Compound & Symmetry & Case & Functional & Remark & Surface formation energy [J/m2] \\
\hline
GaInAuCa(110) surface & Cmc2$_1$ & thickness t = 12.5 Å & PET-OMat-S (machine-learned potential) & - & 0.75 \\
CuAg$_2$Co$_2$(11-20) surface & R3m & thickness t = 5.3 Å & GGA-PBEsol & - & 1.49 \\
potassium orthovanadate(100) surface & I-42m & thickness t = 5.6 Å & PET-OMat-S+D3(BJ) (machine-learned potential) & - & 0.44 \\
dittmarite-type KH$_2$MnPO$_5$(100) surface & - & thickness t = 11.3 Å & GGA-PBEsol & not the ground state & 0.43 \\